DFT results

Task: estimate the r2SCAN result for a (010)-oriented CrZrTaC<sub>3</sub> surface (Imm2) (4.5 Å thick layer).
Answer: surface formation energy 1.6 J m-2